Sc2TaNbO8 in Cm
functional: DFT-PBE
remark: doubtful: the cell and its end members may not have kept one structure
energy of mixing from ScTaO4 and ScNbO4 in the Cmc21 structure: 1.410 meV/atom